alpha-quartz silica, H(i)-Hf(Si) associate, spin-polarized, total moment 1 μB at charge state 0 and 0 μB at charge state -1, not the lowest-energy structure but a metastable one at charge state -1 by r2SCAN (remark: one charge is never the lowest (negative U); such values missed their lab check) => relaxation energy (charge 0, from the geometry of charge -1) 1.85 eV, relaxation energy (charge -1, from the geometry of charge 0) 2.03 eV
reaction of adsorbed Zn(C2H5) with adsorbed H to form adsorbed Zn and adsorbed C2H6 on Ni(111) by harmonic transition-state theory on r2SCAN+rVV10//rev-vdW-DF2 (remark: the same calculation in rev-vdW-DF2 missed its lab check on barriers) => log10 of the forward rate constant in s⁻¹ (200 °C, per site at unit coverages) -2.0, log10 of the forward rate constant in s⁻¹ (300 °C, per site at unit coverages) 0.6, log10 of the forward rate constant in s⁻¹ (400 °C, per site at unit coverages) 2.5, log10 of the backward rate constant in s⁻¹ (300 °C, per site at unit coverages) 0.8
freestanding (111)-oriented ZrO2 thin film 5 cation layers thick, cut from the ferroelectric orthorhombic Pca2_1 phase, polarization along c, 2 OH⁻ adsorbed on the positive surface and 2 H⁺ on the negative surface per 46 Å² cell by one-shot HSE06 on r2SCAN+rVV10 orbitals and geometries (remark: not checked against measurements; sensitive to the arrangement of H) => change in ionisation energy from the bare film (from the bulk band edge, mean of both faces) -1.69 eV
gaseous SiH2(C2H4), name: (ethylene)dihydridosilicon by r2SCAN-D4//ωB97X-D3(BJ) (remark: not checked against measurements; the ion is at best metastable) => adiabatic electron affinity (the anion is rearranged) -0.32 eV, anion vertical detachment energy (the anion is rearranged) 1.19 eV
titanium nitride (TiN) (Fm-3m), close-packed B-type step (triangular microfacet) on the N-terminated (111) surface, unreconstructed single-layer step, vicinal (221) surface, terrace width 8.6 Å, second most stable edge termination in PBEsol at mid-range chemical potentials, lowest-coordinated atom N (CN 2), 0.33 excess N atoms per period relative to bulk and terraces by LDA on rescaled PBEsol geometries (remark: the same calculation in r2SCAN+rVV10 missed its lab check; may include a rearrangement that the flat terrace's cell can't make; the unreconstructed terrace may be unstable against steps) => step formation energy per period (chemical potentials midway between the pure elements' limits) 2371 meV, step formation energy per length (chemical potentials midway between the pure elements' limits) 801.9 meV/Å, step formation energy per period (Ti-rich, at pure Ti's chemical potential) 3097 meV, step formation energy per period (N-rich, at pure N's chemical potential) 1645 meV
amorphous WO3 surface bearing 4.1 OH groups per square nanometer, a model of the native oxide on W metal, reaction [C2H3O2]* + HfCl4 → Cl* + [C2H3O2]HfCl3 at a full inhibitor layer of acetic acid (bound by AcOH + OH* → C2H3O2* + H2O; 3.4 per nm²), simulation cell cross-section 1.46 nm² by HSE06-D3(BJ)//r2SCAN+rVV10 (remark: not checked against measurements; an unconfirmed saddle; one patch of a glass that a learned potential made) => transition-state energy (relative to the separated reactants) 0.69 eV, activation barrier (from the adsorbed state) 2.15 eV
gaseous WO2Cl, name: chlorodioxotungsten by ωB97M-V//ωB97X-D3(BJ) => W 5d share of the extra electron's orbital in the relaxed anion 61 %, W 6s share of the extra electron's orbital in the relaxed anion 34 %, O 2p share of the extra electron's orbital in the relaxed anion 4 %, root-mean-square radius of the extra electron's orbital in the relaxed anion 1.6 Å
bare W(110) surface, reaction C2H5O* → C2H4 + OH* at a full inhibitor layer of ethanol (bound by EtOH → C2H5O* + ½ H2; 6.7 per nm²), simulation cell cross-section 1.48 nm² by r2SCAN+rVV10 (remark: this method missed its lab check on layers' densities and losses) => activation barrier 1.06 eV, largest barrier from a minimum on the path itself 1.75 eV, reaction energy (to the adsorbed products) 0.17 eV, reaction energy (to the separated products) 0.83 eV, desorption energy of the gaseous product 0.66 eV